HISS run on Mn3VTe8, neutral antisite vanadium on the tellurium sublattice (next to 3 Mn) in a sheet, 36-atom simulation cell (remark: doubtful: this k-mesh is coarse for a metal) finished: work function = 5.43 eV
DFT (PBEsol) run on Hf2Co2In, (100) film, about 7 Å thick (on the ordered crystal's own axes), with Ni for the outermost Co finished: work function = 3.91 eV
r²SCAN+rVV10 run on ZnCa3 (No. 62), (010) surface plane, 14.9 Å thick film finished: work function = 2.71 eV
r2SCAN meta-GGA run on AlLaSi2 (No. 164), (11-20) surface plane, 6.2 Å thick film finished: work function = 3.82 eV
BEEF-vdW run on Sc3RhNi2Sn3 (P-62m), (10-10) surface, 18.8 Å film finished: work function = 3.93 eV
DFT (PBEsol) run on Mo4W2TaTi2 (No. 12), (100) surface plane, 19.1 Å thick film finished: work function = 4.28 eV
HSE06 hybrid DFT run on indium monoantimonide (InSb), thin (110)-oriented layer, around 8 angstroms thick, outermost antimony swapped out for nitrogen (remark: doubtful: this k-mesh is coarse for a metal) finished: work function = 4.36 eV
DFT (PBEsol) run on Zn5Pd6Y (No. 65), (010) surface plane, 6.2 Å thick film finished: work function = 4.48 eV
BEEF-vdW run on Ni2Nb (No. 194), (10-10) surface plane, 4.1 Å thick film finished: work function = 4.33 eV
HSEsol run on Co2Fe3Mn (No. 65), (100) surface plane, 7.9 Å thick film finished: work function = 4.42 eV
HISS run on Pt5W (No. 65), (100) surface plane, 7.8 Å thick film finished: work function = 5.44 eV
DFT (PBEsol) run on Pd3S (No. 63), (100) surface plane, 14.6 Å thick film finished: work function = 4.29 eV